Computed values

PdPtSb$_{2}$(10$\bar{1}$0) (space group P$\bar{3}$m1), d$_{slab}$ = 14.3 Å
functional: LDA
remark: doubtful: it includes the strain energy of another functional's geometry
specific surface energy: 0.87 J m⁻²

CaMgYZn(110) (space group F$\bar{4}$3m), d$_{slab}$ = 5.2 Å
functional: r²SCAN
specific surface energy: 0.69 J m⁻²

La$_{4}$AsTe$_{3}$(10$\bar{1}$0) (space group R$\bar{3}$m), d$_{slab}$ = 5.1 Å
functional: SG4
remark: doubtful: it includes the strain energy of another functional's geometry
specific surface energy: 0.81 J m⁻²

CoPt$_{5}$(101) (space group P4/mmm), d$_{slab}$ = 10.6 Å
functional: SevenNet-0 (machine-learned potential)
specific surface energy: 1.66 J m⁻²

Fe$_{3}$Co$_{2}$Pt$_{4}$(001) (space group C2/m), d$_{slab}$ = 15.0 Å
functional: PET-OMat-S (machine-learned potential)
specific surface energy: 2.14 J m⁻²

MgLa$_{2}$(001) (space group Cmcm), d$_{slab}$ = 8.6 Å
functional: PBEsol+D3(BJ)
remark: doubtful: it includes the strain energy of another functional's geometry
specific surface energy: 1.13 J m⁻²

ruthenium monoboride (RuB) (space group Immm), (100) surface, d$_{slab}$ = 7.2 Å
functional: PBEsol
specific surface energy: 2.94 J m⁻²

TiAg$_{2}$Cu$_{3}$Al$_{4}$(010) (space group Cm), d$_{slab}$ = 4.1 Å
functional: r²SCAN
specific surface energy: 1.16 J m⁻²

MgPdAu$_{6}$(110) (space group Fmmm), d$_{slab}$ = 7.0 Å
functional: r²SCAN
specific surface energy: 0.95 J m⁻²

BaSe$_{2}$S(100) (space group P$\bar{4}$2$_{1}$m), d$_{slab}$ = 14.1 Å
functional: r²SCAN
specific surface energy: 0.39 J m⁻²

ordered AlP$_{0.5}$As$_{0.5}$(11$\bar{2}$0) (space group P$\bar{6}$m2), d$_{slab}$ = 7.3 Å
functional: PET-OMAD-S (machine-learned potential)
specific surface energy: 0.59 J m⁻²

IrRhZnSn(110) (space group F$\bar{4}$3m), d$_{slab}$ = 6.6 Å
functional: r²SCAN
specific surface energy: 1.35 J m⁻²

Ti$_{3}$WIr$_{2}$(110) (space group P4/mmm), d$_{slab}$ = 8.8 Å
functional: r²SCAN
specific surface energy: 2.38 J m⁻²

palladium silicide (Pd$_{2}$Si) (space group P4/nmm), (100) surface, d$_{slab}$ = 5.6 Å
functional: TM
remark: doubtful: it includes the strain energy of another functional's geometry
specific surface energy: 1.74 J m⁻²

Ru$_{2}$AlP(100) (space group Cmcm), d$_{slab}$ = 6.1 Å
functional: PET-MAD-S 1.6 (machine-learned potential)
specific surface energy: 2.21 J m⁻²

Hf$_{6}$Si$_{2}$P(10$\bar{1}$0) (space group P$\bar{6}$2m), d$_{slab}$ = 6.2 Å
functional: PBEsol
specific surface energy: 2.44 J m⁻²